DFT results

B1WC gives cubic potassium auride oxide [Pm$\bar{3}$m] a computed direct gap E$_{g}$,dir of 1.630 eV. HISS predicts that triclinic CoSnCl$_{5}$F [P1] (at 0.5 GPa) has a cell volume per atom of 21.3 Å3/atom. PET-MAD-S 1.6 (machine-learned potential) predicts that hexagonal InGeSb [P6$_{3}$mc] has a cell volume per atom of 27.2 Å3/atom. DFT (r2SCAN) gives WP2 [Cmc21] (+2% biaxial strain in the (100) plane, other dimensions held) a lowest ω$_{opt}$(Γ) (< 0 if imaginary) of 151.6 cm^-1.